First-principles data

| crystal | space group | method | static k value |
|---|---|---|---|
| trigonal Mg2Zn4SeS4Te | P3 | DFT (PBEsol) | 9 |
| orthorhombic gallium aluminum nitride GaAl2N3 | Imm2 | r2SCAN+D3(BJ) | 8 |